Simulation summary

With r²SCAN, we obtain for NbMoN₂ (P3m1) (at 10 GPa) (remark: doubtful: two programs disagree under PBEsol) a lattice parameter c of 18.01 Å.